Crystal & Symmetry & System & Theory & Remark & Specific surface energy [J/m2] \\
\hline
cubic cerium nitride (CeN) & Fm-3m & (110) surface, 8.8 Å film & optPBE-vdW & - & 1.79 \\
Ru2NiCu & P4/mmm & (110) surface, 7.2 Å film & PBEsol & - & 2.80 \\
tetragonal ordered Hf$_{0.5}$Zr$_{1.5}$Au(110) surface & P4mm & 6.9 Å film & PBEsol & - & 1.92 \\
tetragonal strontium bismuth sulfide (Sr$_3$BiS$_4$) & I4/mmm & (100) surface, 9.0 Å film & HSE06 & doubtful: it includes the strain energy of another functional's geometry & 0.31 \\
monoclinic Mg$_3$ZnAl intermetallic & C2/m & (110) surface, 4.2 Å film & PBEsol & - & 0.77 \\
monoclinic silver nickel oxide (AgNiO$_2$) & C2/m & (100) surface, 10.4 Å film & PBEsol & doubtful & 0.33 \\
hexagonal cesium vanadium iodide (CsVI$_3$) & P6$_3$/mmc & (10-10) surface, 13.8 Å film & r2SCAN+D3(BJ)-ATM & not the ground state & 0.15 \\
monoclinic cesium rubidium bismuth sulfide (CsRbBi$_2$S$_4$) & C2 & (100) surface, 19.6 Å film & HSE06 & doubtful: it includes the strain energy of another functional's geometry & 0.20 \\
trigonal TiNbCAs(11-20) surface & P-3m1 & 4.9 Å film & r2SCAN & - & 2.28 \\
Ru3B & Cmcm & (110) surface, 10.6 Å film & r2SCAN+D3(BJ)-ATM+SOC & doubtful: it includes the strain energy of another functional's geometry & 3.78 \\
tetragonal scandium aluminum germanide (ScAlGe) & P4/nmm & (100) surface, 7.7 Å film & PBEsol & - & 1.31 \\
W2RuNi & I4/mmm & (100) surface, 7.6 Å film & HSE06 & doubtful: it includes the strain energy of another functional's geometry & 3.48 \\
rhombohedral InGa$_4$PSb$_4$(11-20) surface & R3m & 6.4 Å film & PET-OMat-S (machine-learned potential) & - & 0.40 \\
triclinic Pt$_7$Ni$_4$ intermetallic & P-1 & (100) surface, 13.6 Å film & r2SCAN & doubtful & 1.93 \\
tetragonal Ba$_8$Ca intermetallic & I4/mmm & (100) surface, 19.1 Å film & HSE06 & doubtful: it includes the strain energy of another functional's geometry & 0.38 \\
monoclinic potassium mercury telluride (K$_2$HgTe$_2$) & C2/m & (010) surface, 14.1 Å film & PBEsol+D3(BJ) & doubtful: it includes the strain energy of another functional's geometry & 0.23 \\